DFT results

BaB4O7 (space group P2_12_12, orthorhombic) (ion: Li, by: interstitial) was studied in the learned potential PET-MAD (on structures that it relaxed and DFT didn't), where its migration energy of interstitial lithium from a machine-learned potential equals 0.63 eV and its Em (Li_i, 3D, MLIP) equals 1.08 eV.